DFT results

Cs2PbSnI6 (P4/mmm) by r2SCAN meta-GGA (remark: doubtful: it includes the strain energy of another functional's geometry) => formation energy -1.26 eV per atom
TiNbN₂ (P6̄m2) by rev-vdW-DF2 (remark: doubtful: it includes the strain energy of another functional's geometry) => formation energy -1.53 eV per atom